Simulation summary

Ga₂In₆TeSe₇ (space group Cm), freestanding sheet, 1L nanosheet by TM (remark: doubtful: it includes the strain energy of another functional's geometry) -> enthalpy of formation -0.44 eV per atom
Ga₂NiRuLa (space group P4/nmm) by HSE06 (remark: doubtful: it includes the strain energy of another functional's geometry) -> enthalpy of formation -0.58 eV per atom